{"compound": "tetragonal ordered Sc0.5Al0.5N", "space_group": "P4/mmm", "system": "biaxially strained by +2% in the (001) plane, cell otherwise fixed", "method": "PBE", "mean distance to the nearest neighbour [Å]": 2.176, "shortest distance from Sc to its first shell of neighbours [Å]": 2.176, "longest distance from Sc to its first shell of neighbours [Å]": 2.209}
{"compound": "monoclinic ordered Ga2Se0.5Te2.5", "space_group": "Cm", "system": "under an applied pressure of 4 GPa", "method": "r2SCAN+D3(BJ)", "calculated band gap [eV]": 0.00}